First-principles data

We ran r2SCAN meta-GGA on NaAu3Hf2O6 (C2/m) and found that its volume per atom is 15 Å³ per atom. When Lu2FeIr5B2 (P4/mbm) is calculated with r2SCAN meta-GGA, the volume per atom is 14 Å³ per atom.